Crystal & Space group & Functional & Result \\
\hline
KSn2(PO4)3 & R-3 & r²SCAN & computed Eg 4.63 eV \\
SrIrTeO6 & P312 & HSE06 & computed direct gap Eg^dir 1.79 eV \\
CsLiRhF₆ & P312 & HSE06 & computed Eg 2.35 eV \\
CsFe₄HC₁₃O₁₃ & Cc & r²SCAN+rVV10 & cesium electric field gradient (Vzz) -6.28 ×10²¹ V/m²; electric field gradient asymmetry η at the cesium nucleus 0.66; unsigned quadrupole coupling constant (QCC) of Cs 0.521 MHz; highest-frequency Cs NQR line 0.107 MHz; hydrogen electric field gradient (Vzz) -0.72 ×10²¹ V/m²; electric field gradient asymmetry η at the hydrogen nucleus 0.65 \\
skutterudite CoAs3 & Im-3 & r²SCAN shifted to the HSE06 gap & direct optical absorption coefficient α at λ = 589 nm 17 per μm; theoretical maximum power conversion efficiency of a 0.5 μm thick solar cell from direct absorption 17.5 % \\
CaMn₂Al₁₀ & Cmcm & r²SCAN & Ca 3d contribution to N(EF) in states per eV per Ca atom 0.33; Mn 3d contribution to N(EF) in states per eV per Mn atom 0.82; Al 3p contribution to N(EF) in states per eV per Al atom 0.22 \\
Ag3IrI2Cl6 & C2/m & HSE06 & computed Eg 0.00 eV \\
Zr₄PtAu & P4/mcc & r²SCAN & DOS(EF) (with SOC) 0.98 per eV per atom \\
Sc₄CoNi₂Pd & R3̄m & r²SCAN & density of states at the Fermi energy 0.49 per eV per atom \\
NbWMn4 & P-3m1 & r²SCAN & Nb 4d contribution to N(EF) in states per eV per Nb atom 0.86; W 5d contribution to N(EF) in states per eV per W atom 0.89; Mn 3d contribution to N(EF) in states per eV per Mn atom 0.53 \\
BaSeS & Cmcm & r²SCAN+rVV10 shifted to the HSE06 gap & n∞ 2.33; high-frequency dielectric constant 5.43; RI at 589 nm 2.58; Δn (long-wavelength limit) 0.471; refractive-index anisotropy at 589 nm 0.648; direct absorption onset at α = 1 μm⁻¹ 2.02 eV \\
Fe₂Te₃Se & Pm & r²SCAN & net magnetization 0.00 μ_B/atom \\